compound, space group, system, functional, remark, "local Arrhenius slope −kB ∂ln D/∂(1/T) at 300 °C for net-transport, non-tracer D of V within the basal plane [eV]", log10 of the mass-transport (not tracer) diffusion coefficient of V in cm²/s at 100 °C in the basal plane, log10 of the mass-transport (not tracer) diffusion coefficient of V in cm²/s at 300 °C in the basal plane, log10 of the mass-transport (not tracer) diffusion coefficient of V in cm²/s at 400 °C in the basal plane
vanadium trialuminide (Al₃V), "I4/mmm, tetragonal", "stoichiometric, D0_22 structure", PBEsol + transition-state theory with r2SCAN vibrations, the same calculation in r2SCAN missed its lab check on diffusion in compounds; a lower path may exist, 3.88, -52.5, -34.3, -29.2